compound & space group & functional & result & measured \\
\hline
Ag2HgGeSe4 & I-42m & DFT-HSE06 & calculated least direct gap 0.52 eV; calculated band gap with spin-orbit coupling 0.43 eV; density 6.24 g/cm³; energy above competing phases -5 meV/atom & - \\
Mo2WO6 & P4_2/mnm & DFT-HSE06 & calculated least direct gap 1.28 eV; calculated band gap with spin-orbit coupling 1.12 eV; density 7.56 g/cm³ & - \\
Al3CuAs2Te2 & P-4m2 & DFT-HSE06 & calculated least direct gap 1.59 eV; calculated band gap with spin-orbit coupling 1.44 eV; density 4.53 g/cm³; energy above competing phases 17 meV/atom & - \\
MgKP & P4/nmm & DFT-HSE06 & calculated least direct gap 2.54 eV & - \\
HZO (HfZrO4) & P2_1/c & DFT-HSE06 & calculated least direct gap 5.39 eV; calculated band gap with spin-orbit coupling 5.38 eV & - \\
Gd2EuTe4 & Pnma & DFT-HSE06 & calculated least direct gap 1.37 eV & - \\
defect spinel Ti3Zn2O8 & - & DFT-HSE06 & calculated least direct gap 4.49 eV; density 4.53 g/cm³; energy above competing phases -13 meV/atom & density 4.52 g/cm³ (ordered spinel, X-ray density) \\
BeAg2SiSe4 & I-4 & DFT-HSE06 & calculated least direct gap 2.44 eV & - \\
CaSiTeO6 & P312 & DFT-HSE06 & calculated least direct gap 5.91 eV; calculated band gap with spin-orbit coupling 5.64 eV; density 4.55 g/cm³; energy above competing phases 14 meV/atom & - \\
Cr2Ta2O11 & R-3m & r2SCAN+U & calculated least direct gap 2.20 eV & - \\
SiTeS & P2_1/c & DFT-PBEsol & calculated least direct gap 1.85 eV & - \\
Zn3TeSe2 & Cc & HSEsol & calculated least direct gap 2.17 eV; calculated band gap with spin-orbit coupling 1.98 eV; density 5.53 g/cm³; energy above competing phases 14 meV/atom & - \\
GaBaF5 & P2_12_12_1 & DFT-HSE06 & calculated least direct gap 8.61 eV; calculated band gap with spin-orbit coupling 8.59 eV & - \\
Rb2Hg(TeO3)2 & C2/m & DFT-HSE06 & calculated least direct gap 4.43 eV; calculated band gap with spin-orbit coupling 4.22 eV; density 5.36 g/cm³; energy above competing phases 51 meV/atom & - \\
magnesium pyrovanadate (Mg2V2O7) & C2/c & DFT-HSE06 & calculated least direct gap 4.98 eV; density 2.95 g/cm³; energy above competing phases -27 meV/atom & Mg2V2O7 (triclinic, P-1): density 3.1 g/cm³ (observed density) \\
Ba4Au2O7 & P21/c & r2SCAN+U & calculated least direct gap 2.01 eV & - \\
AgCaPO4 & Cmcm & DFT-HSE06 & calculated least direct gap 4.77 eV & - \\
SrTlCl3 & Pnma & DFT-HSE06 & calculated least direct gap 5.22 eV; calculated band gap with spin-orbit coupling 4.90 eV & - \\
Ga2GeSe & P-4m2 & DFT-HSE06 & calculated least direct gap 0.87 eV & - \\
SnK2Te3 & Cmce & DFT-HSE06 & calculated least direct gap 1.65 eV & - \\
SnFeAg2Se4 & I-42m & DFT-HSE06 & calculated least direct gap 1.14 eV & - \\
V2Li6O7 & P-1 & DFT-HSE06 & calculated least direct gap 3.09 eV & - \\
AuNi2TeO6 & P1 & r2SCAN+U & calculated least direct gap 0.97 eV; calculated band gap with spin-orbit coupling 0.81 eV & - \\
InVO4 & Cmcm & DFT-HSE06 & calculated least direct gap 4.71 eV; calculated band gap with spin-orbit coupling 4.71 eV & - \\